First-principles data

Formula; Symmetry; Method; Result
Y6CoIn2; Fm-3m, cubic; r²SCAN; "mean Bader charge (Y) 1.17 e; mean Bader charge (Co) -2.37 e; mean Bader charge (In) -2.22 e"
TlLa3O6; Cmc21; r²SCAN; "mean Bader charge (Tl) 1.38 e; mean Bader charge (La) 2.14 e; mean Bader charge (O) -1.30 e"
LiPbMnO4; Imma, orthorhombic; r²SCAN+U; "mean Bader charge (Li) 0.91 e; mean Bader charge (Pb) 2.09 e; mean Bader charge (Mn) 1.80 e; mean Bader charge (O) -1.20 e"
SrPt2GaGe; P4/nmm, tetragonal; r²SCAN; "mean Bader charge (Sr) 1.43 e; mean Bader charge (Pt) -1.12 e; mean Bader charge (Ga) 0.48 e; mean Bader charge (Ge) 0.33 e"